First-principles data

DFT (r2SCAN) gives a Σ7(123) grain boundary in Mo (structure 2) with C at interstitial site 1 and substitutional C at the compressed site a per-defect segregation energy of -1.91 eV, a grain boundary excess energy of 0.78 J/m^2, an excess free volume of 0.487 Å and a specific resistance of 1.129 fΩ m².
the mean of r²SCAN and BEEF-vdW predicts that oxygen on a monolayer of Hf on Ta on Hf(0001) has an O adatom adsorption energy (1/4 ML) of -6.42 eV and a ΔE for exchanging the top two layers in the presence of oxygen of 0.58 eV atom⁻¹.
the mean of r²SCAN and BEEF-vdW gives the O adlayer formed by exposing a monolayer of Rh on Pt(111) to 300 langmuir of O2 at 600 K a differential adsorption energy of atomic oxygen at the coverage reached of -1.60 eV and an E_ads,avg(O) of -2.01 eV.
DFT (r2SCAN) gives the Mo Σ5(310) GB with S and P interstitials at sites 1 and 2, respectively an excess free volume of 1.72 Å and a specific resistance of 1.601 fΩ m².
HSE06 (our DFT code, unrelaxed, spin orbit: False) gives Sn_Si at the a-Ti0.50Si0.50/Si contact (sample 11, plane 1, site 1, neighbours: 3 Ti, 3 Si) a segregation energy ΔE_seg vs. bulk of -0.48 eV and a Φ_Bn shift of -0.002 eV.
LDA (SIESTA, on a learned potential's structure, single-ζ) predicts that a (10-11) grain boundary in Ru with O for its roomy atom has a specific resistance of 1.000 fΩ m².
RPA (GPAW, free layers: 2, k points: 12, layers: 4) gives O on Pd/Pd/Pt(111) (ε = +2.2%) a differential adsorption energy of oxygen on going from 1/2 to 1 monolayer of 0.22 eV.
HSE06 (VASP, on a learned potential's structure) gives Si diffusion via the O–Si⁴⁺–O path around site 12 in a-SiO2 model A (∠Si–O–Si = 123°, 154°) a final-state energy relative to the initial state of the hop of 1.43 eV.